DFT results

Formula & Symmetry & Method & Formation energy [eV per atom] \\
\hline
Hf$_2$ScNaO$_6$ & Amm2 & MACE-MPA-0+D3(BJ) (machine-learned potential) & -3.30 \\
ZnMgGe$_2$O$_6$ & R3 & r²SCAN+rVV10 & -2.12 \\